Simulation summary

Q: What does SevenNet-l3i5 (machine-learned potential) give for Ni$_5$PbSi in P4/mmm?
A: The formation energy is -0.12 eV/atom.

Task: estimate the SevenNet-l3i5 (machine-learned potential) result for MgLaNi$_2$Ga$_2$ in P-3m1.
Answer: formation energy -0.51 eV/atom